MgZn7Se8 (magnesium zinc selenide) [F-43m], Ag dopant on a Zn site, atomically ordered alloy, substitution at the 4b Wyckoff site, 4 neighbouring Se atoms, average site–Se distance 2.47 Å / r2SCAN / Bader charge on Ag for defect charge state q = -1: 0.30 e
AlN [P63mc], cleavage through a sheet of C on Al sites in the (10-10) plane, wurtzite structure, 1.62 C per nm² or 1 per 4 primitive cells of the plane, neutral cell, cut between atomic planes 1.79 Å apart, with Al and N outermost on both sides / r2SCAN / tensile stress across the cleavage plane when rigidly opened by 2.2 Å: 5.41 GPa
SiBr3Cl* → SiBr3* + Cl* on the Si-terminated (10-11) surface of hexagonal MoSi2 / harmonic transition-state theory on optB88-vdW//rev-vdW-DF2 (remark: the same calculation in rev-vdW-DF2 missed its lab check on barriers; the surface itself rearranges) / base-10 logarithm of the forward reaction rate constant in s⁻¹ at 200 °C: 4.1 / base-10 logarithm of the forward reaction rate constant in s⁻¹ at 300 °C: 5.6 / base-10 logarithm of the forward reaction rate constant in s⁻¹ at 400 °C: 6.7 / common logarithm of the rate constant of the back reaction in s⁻¹ per site, at 300 °C and unit coverages: -1.9 / log10 of the reaction probability per incident gas molecule at 300 °C: -6.1
a shorted capacitor of polar (Pca21) HfO2 (001) between Hf-ended HfN(111) electrodes, 8 cation planes thick, rock-salt HfN strained to fit the film, abrupt single-domain model, polarization counted from cubic fluorite / PBEsol with a finer k-mesh on r²SCAN+rVV10 geometries (remark: the same calculation in r2SCAN+rVV10 missed its lab check; the electrode is strained by up to 5.8%; includes any change in the interface's bonding) / change in electron Schottky barrier height on polarization reversal (P away from minus toward the electrode): -0.70 eV